DFT results

SbBO3 in Cc by r2SCAN (remark: signs depend on the cell's orientation) => second-order nonlinear coefficient d33 6.28 pm/V, second-order nonlinear coefficient d12 3.67 pm/V, second-order nonlinear coefficient d31 3.03 pm/V, second-order nonlinear coefficient d32 1.14 pm/V, second-order nonlinear coefficient d11 -0.48 pm/V, second-order nonlinear coefficient d13 -0.20 pm/V